Computed values

- trigonal TaMoSe3S [P3m1, #156]: PET-OMat-S (machine-learned potential) (remark: doubtful: it includes the strain energy of another functional's geometry) formation energy from the elements -0.74 eV per atom
- trigonal TaNbN (tantalum niobium nitride) [P3m1, #156]: PET-OMAD-S (machine-learned potential) formation energy from the elements -0.97 eV per atom
- trigonal PbAl2SnO6 (lead aluminum tin oxide) [P-3m1, #164]: PBE+D3(BJ) formation energy from the elements -2.01 eV per atom
- orthorhombic Ni2GeSi [Pmc21, #26]: WC (remark: doubtful: it includes the strain energy of another functional's geometry) formation energy from the elements -0.44 eV per atom
- monoclinic BaAl2TiO6 (barium aluminum titanium oxide) [P21/m, #11]: MACE-MPA-0 (machine-learned potential) formation energy from the elements -2.90 eV per atom
- tetragonal Ga-Sn-Pb compound Ga4Sn3Pb [I-42m, #121]: PBE+D3 (remark: doubtful: it includes the strain energy of another functional's geometry) formation energy from the elements 0.08 eV per atom
- trigonal In4Se3S [P3m1, #156]: PET-OMAD-S+D3(BJ) (machine-learned potential) formation energy from the elements -0.46 eV per atom
- trigonal ScYAlN3 (scandium yttrium aluminum nitride) [P3m1, #156]: PET-OMAD-S (machine-learned potential) formation energy from the elements -1.43 eV per atom
- trigonal Ti8Al2C3N3 [P3m1, #156]: GGA-PBE formation energy from the elements -1.16 eV per atom
- HfFe6Ge6-type LuMn6Sn6: r²SCAN (remark: doubtful: it includes the strain energy of another functional's geometry) formation energy from the elements -0.16 eV per atom
- orthorhombic SiGe7 [Pmm2, #25]: PBEsol+D3(BJ) formation energy from the elements 0.01 eV per atom
- rhombohedral Ba3LaTa3O12 (barium lanthanum tantalum oxide) [R3m, #160]: SevenNet-0 (machine-learned potential) formation energy from the elements -3.09 eV per atom